Within r2SCAN meta-GGA, AuTi3N2 (space group P6_3/mmc, no. 194) is found to have a nearest neighbours (Ti–N) of 2.05 Å and a nearest neighbours (Au–Ti) of 2.84 Å.

Ba2InTiTe5 (space group Cmc2_1, no. 36) was studied in r²SCAN+rVV10, where its nearest neighbours (In–Te) equals 2.72 Å, its nearest neighbours (Ti–Te) equals 2.73 Å and its nearest neighbours (Ba–Te) equals 3.43 Å.

Within r2SCAN meta-GGA, Ni4Rh3 (space group C2/m, no. 12) is found to have a nearest neighbours (Ni–Rh) of 2.51 Å.

Within r2SCAN meta-GGA, CrCo2Ir (space group P4/mmm, no. 123) is found to have a nearest neighbours (Co–Co) of 2.57 Å and a nearest neighbours (Cr–Ir) of 2.57 Å.

Within r²SCAN+rVV10, Rb3DyY2Se6 (space group C2/m, no. 12) is found to have a nearest neighbours (Dy–Se) of 2.88 Å, a nearest neighbours (Y–Se) of 2.88 Å and a nearest neighbours (Rb–Se) of 3.40 Å.

Ta2As (space group Pnnm) was studied in r2SCAN meta-GGA, where its nearest neighbours (Ta–As) equals 2.58 Å.

Within r2SCAN meta-GGA, Rb6IF12 (space group R-3, no. 148) is found to have a nearest neighbours (I–F) of 2.00 Å and a nearest neighbours (Rb–F) of 2.64 Å.

Within r²SCAN+rVV10, AgBiSe2 (space group R-3m, no. 166) is found to have a nearest neighbours (Ag–Se) of 2.45 Å and a nearest neighbours (Bi–Se) of 2.92 Å.

Within r2SCAN meta-GGA, SrIr2Al3 (space group Cmcm) is found to have a nearest neighbours (Ir–Al) of 2.49 Å and a nearest neighbours (Sr–Al) of 3.20 Å.

Within r²SCAN+U, YCrF6 (space group Fm-3m, no. 225) is found to have a nearest neighbours (Cr–F) of 1.91 Å and a nearest neighbours (Y–F) of 2.17 Å.

Pt2Cu5Au2 (space group C2/m, no. 12) was studied in r2SCAN meta-GGA, where its nearest neighbours (Pt–Cu) equals 2.55 Å, its nearest neighbours (Cu–Au) equals 2.57 Å and its nearest neighbours (Cu–Cu) equals 2.60 Å.

K3TaTe2S2 (space group Fmm2, no. 42) was studied in r²SCAN+rVV10, where its nearest neighbours (Ta–S) equals 2.25 Å, its nearest neighbours (Ta–Te) equals 2.65 Å and its nearest neighbours (K–S) equals 3.18 Å.

Within r2SCAN meta-GGA, YSc2SnB (space group P4/mmm, no. 123) is found to have a nearest neighbours (Sc–B) of 2.35 Å, a nearest neighbours (Y–B) of 2.48 Å and a nearest neighbours (Y–Sn) of 3.32 Å.

Within r²SCAN+rVV10, SnNbCl6 (space group C2/m, no. 12) is found to have a nearest neighbours (Nb–Cl) of 2.41 Å and a nearest neighbours (Sn–Cl) of 2.79 Å.

Within r2SCAN meta-GGA, Sc2CAs (space group P6_3/mmc, no. 194) is found to have a nearest neighbours (Sc–C) of 2.31 Å and a nearest neighbours (Sc–As) of 2.84 Å.

KCu2HfBr8 (space group P-1, no. 2) was studied in r²SCAN+U+rVV10, where its nearest neighbours (Cu–Br) equals 2.36 Å, its nearest neighbours (Hf–Br) equals 2.56 Å and its nearest neighbours (K–Br) equals 3.20 Å.

Within r2SCAN meta-GGA, La2Pd5Pt5 (space group Pmmm) is found to have a nearest neighbours (Pt–Pt) of 2.67 Å, a nearest neighbours (Pd–Pt) of 2.69 Å and a nearest neighbours (La–Pd) of 3.08 Å.

Within r2SCAN meta-GGA, Rh5Zn6Ga (space group Immm, no. 71) is found to have a nearest neighbours (Rh–Zn) of 2.50 Å and a nearest neighbours (Zn–Ga) of 2.71 Å.

K3Pm2SmTe6 (space group C2/m) was studied in r²SCAN+rVV10, where its nearest neighbours (Sm–Te) equals 3.15 Å, its nearest neighbours (Pm–Te) equals 3.16 Å and its nearest neighbours (K–Te) equals 3.48 Å.

Within r2SCAN meta-GGA, Y8PtZn2 (space group C2/m, no. 12) is found to have a nearest neighbours (Y–Zn) of 2.83 Å and a nearest neighbours (Y–Pt) of 2.90 Å.

CaAu2In2 (space group Pnma, no. 62) was studied in r2SCAN meta-GGA, where its nearest neighbours (Au–In) equals 2.69 Å and its nearest neighbours (Ca–Au) equals 3.14 Å.

Within r²SCAN+rVV10, TlBr2F (space group C2/m, no. 12) is found to have a nearest neighbours (Tl–F) of 2.23 Å and a nearest neighbours (Tl–Br) of 2.72 Å.

NaLiZn3O4 (space group Cm, no. 8) was studied in r2SCAN meta-GGA, where its nearest neighbours (Li–O) equals 1.84 Å, its nearest neighbours (Zn–O) equals 1.91 Å and its nearest neighbours (Na–O) equals 2.45 Å.

Sr5Zn6 (space group Cmmm, no. 65) was studied in r2SCAN meta-GGA, where its nearest neighbours (Zn–Zn) equals 2.51 Å and its nearest neighbours (Sr–Zn) equals 3.24 Å.